Computed values

compound, system, theory, nearest surface Rh distance from adsorbate O [Å], nearest surface Rh distance from adsorbate C [Å], maximum O-C bond length within the adsorbate [Å], d(O–H) in the adsorbate [Å]
COOH(ad) on a Rh(211) slab preloaded with 1.7 acac ligands per nm², "1.78 nm² cell, acac: acetylacetonate", rev-vdW-DF2, 2.15, 1.96, 1.32, 1.01